DFT results

ordered In$_{0.5}$Al$_{0.5}$Te (I4/mcm), neutral In vacancy (V$_{\mathrm{In}}$), indium-rich environment by DFT-r2SCAN → formation energy 0.34 eV
LuCoSn (Pnma) by r²SCAN+rVV10 → bulk modulus 84 GPa
Nd$_{4}$CuTe$_{3}$ (Cmmm) by DFT-r2SCAN → density 6.88 g/cm³, energy above competing phases 37 meV/atom, states at Fermi level 0.68 per eV per atom
Hf$_{2}$Mn (Fd-3m), (311) slab by RPBE → adsorption energy of H by RPBE -1.05 eV, adsorption energy of N by RPBE -3.32 eV, adsorption energy of H less that of N by RPBE 2.27 eV
ZnNi15Si8O32 (C2/m), (110) surface by r²SCAN+U → surface energy 1.80 J/m²
PtSi2 (Pnnm), (110) surface, slab: large by RPBE → adsorption energy of H by RPBE -0.092 eV
β-PbO (Pbcm) by rev-vdW-DF2 → barrier to sliding 3.05 meV/Å², barrier to sliding, at the harder gap if there are two 3.05 meV/Å²
Zn$_{2}$Sn$_{2}$As$_{3}$P (C2) by r²SCAN+rVV10 → formation energy -0.25 eV per atom
Ba$_{3}$Ag$_{4}$Cd$_{4}$ (Immm), (107) slab by DFT-r2SCAN (remark: perhaps lowered by a distortion) → surface energy 0.54 J/m²
Sr$_{3}$Sn$_{2}$O$_{7}$ (Cmcm) by a search for hops corrected in HSE06 (with a learned potential, which alone relaxed some or all structures) → migration barrier for interstitial H along the easiest path, by HSE06 0.344 eV
arsenopyrite-type RuSbS, (001) slab by r²SCAN+rVV10 → surface energy 1.43 J/m²
Zn$_{3}$WN$_{4}$ (Pmn2$_{1}$), temperature: 300, doping: 20 by r²SCAN's bands with HSE06's correction to the gap (with spin-orbit coupling) → calculated band gap with spin-orbit coupling, negative for an overlap 3.85 eV
MgInGaO$_{4}$ (P4$_{1}$22), (001) slab by DFT-r2SCAN → surface energy 1.47 J/m²
Ga$_{2}$GeS (I-42d), S-site Br (Br$_{\mathrm{S}}$) by a hydrogen-like model (on r²SCAN's band mass) (remark: a hydrogen-like estimate) → defect's donor level by HSE06, below the conduction-band bottom 0.01 eV, defect's deepest level by HSE06, from the nearer band edge 0.01 eV
CeBi2O4Se (P4/mmm) by r²SCAN+rVV10 → formation energy -2.09 eV per atom
Co$_{4}$In$_{13}$ (C2/m) by DFT-r2SCAN → shear modulus 19 GPa, Young's modulus 51 GPa
Zn$_{2}$GaAsN$_{4}$ (Pmn2$_{1}$), (010) slab by DFT-r2SCAN → surface energy 1.22 J/m²
hatchite (TlAgPbAs$_{2}$S$_{5}$) by DFT-HSE06 → calculated least direct gap 2.34 eV
Y$_{2}$Co$_{3}$Ru$_{3}$B$_{4}$ (P2/m) by DFT-r2SCAN → density 8.08 g/cm³, energy above competing phases 36 meV/atom, cohesive energy 5.96 eV/atom, states at Fermi level 0.45 per eV per atom
ThPtGa$_{3}$ (I4mm) by r²SCAN+rVV10 → bulk modulus 124 GPa
Sr2CaP4 (Fdd2) by DFT-HSE06 → calculated band gap 1.54 eV
Li$_{4}$Ba$_{3}$Sn$_{8}$ (C2/m) by r²SCAN+rVV10 → net magnetic moment 0.00 μB per atom
Cu$_{8}$MgZn$_{15}$Al$_{8}$S$_{32}$ (I-4) by B3LYP → calculated band gap 3.16 eV
Sc3MnC4 (Immm) by DFT-r2SCAN → calculated band gap 0.00 eV
V3O7 (I4/mmm), (110) surface by DFT-r2SCAN → surface energy 0.37 J/m²
Mg$_{2}$RhCu$_{3}$ (R-3m), (20-25) slab by r²SCAN+rVV10 → surface energy 1.72 J/m²
Ti$_{2}$Ge (I4/mmm) by r²SCAN+rVV10 → shear modulus 67 GPa, Young's modulus 172 GPa
Y$_{3}$Sb$_{2}$Te (Immm) by r²SCAN+rVV10 → bulk modulus 67 GPa
Sc$_{6}$C$_{3}$Se$_{2}$ (C2/m) by DFT-r2SCAN → density 4.06 g/cm³, energy above competing phases -14 meV/atom, cohesive energy 5.91 eV/atom, states at Fermi level 0.36 per eV per atom
alpha-aluminum(III) oxide by the RPA on the bulk modulus (on r²SCAN's orbitals) → bulk modulus by the RPA 258 GPa [lab value: bulk modulus 257 GPa (corundum, isothermal)]
Bi$_{2}$ZrO$_{5}$ (Pnma), S in an interstitial position (S$_{\mathrm{i}}$) by the study of a defect (r²SCAN, against HSE06's band edges) → defect's formation energy in mid-gap, under the growth that favours it 4.04 eV, interstitial's formation energy in mid-gap, from its element 3.10 eV
KMnPO$_{4}$·H$_{2}$O (Pmn2$_{1}$) by r²SCAN+U → density 2.99 g/cm³, energy above competing phases -7 meV/atom